* Pd5RhSc4 (C2/m): DFT (r2SCAN) absorption of a small sphere in water (400 to 700 nm) 18 μm²/μm³, absorption of a small sphere in water (700 to 1350 nm) 6.2 μm²/μm³
* Rh6WZn5 (Cmmm): DFT (r2SCAN) absorption of a small sphere in water (400 to 700 nm) 10 μm²/μm³, absorption of a small sphere in water (700 to 1350 nm) 4.4 μm²/μm³